Simulation summary

We ran DFT-HSE06 on P incorporated on the N sublattice (P_N) in K2NiPbN6O12 (space group Fm-3, No. 202) (site fraction 1/12) and found that its lattice parameter along the a axis is 10.76 Å, its average nearest-neighbor distance at the 2-coordinate dopant site is 1.490 Å and its relative change in mean atomic volume is 2.298 %. We ran DFT-PBEsol on skutterudite EuFe4P12 and found that its electronic DOS in a window of about ±0.4 eV centered on the Fermi energy is 0.657 states/eV per atom, its spin polarization near EF is 39.46 % and its largest local spin magnetic moment μ_spin is 6.519 μ_B. When a two-dimensional structure of CdAlCl4 (space group P-1, No. 2) (1L) is calculated with r2SCAN+rVV10, the computed Eg^dir is 3.764 eV. When a neutral Sr-on-Cs antisite in Cs2SrMgBi2 (space group P-4m2) (24-atom cell) is calculated with TM, the computed HOMO-LUMO energy gap ΔEHL is 0.000 eV. When a two-dimensional structure of MoSeTe (space group Pnnm, No. 58) (3L) is calculated with rVV10, the computed Eg^dir is 0.999 eV. When a (010) slab of brannerite UTi2O6 (7.5 Å thin film) is calculated with EV93, the largest local spin magnetic moment μ_spin is 2.045 μ_B. We ran SOGGA11 on O incorporated on the N sublattice (O_N) (site 4 of 4) in Ti5VN3 (space group Cmmm, No. 65) (site fraction 1/12) and found that its substitution energy is -0.8 eV. When Al incorporated on the Fe sublattice (Al_Fe) (next to 8 Fe) in Fe6Co2PtNi (space group P4mm, No. 99) (16.7% Al doping) is calculated with optPBE-vdW, the electronic DOS in a window of about ±0.4 eV centered on the Fermi energy is 0.877 states/eV per atom, the spin polarization near EF is -47.90 %, the net μ_spin per cell is 16.33 μ_B and the largest local spin magnetic moment μ_spin is 2.758 μ_B.